Simulation summary

O vacancy in the vicinity of the a-InGaZnO$_{4}$/a-SiO$_{2}$ interface, 6.4 Å into the amorphous InGaZnO4 from interface 1, total charge 0, reaction: the O vacancy + H2 → 2 H on its cations by RPBE (remark: one path at one site in one model; may include a change elsewhere in the stack; the reactants have a lower arrangement; not checked against measurements) → energy of the initial state relative to the neutral site alone and H2 in the gas 1.68 eV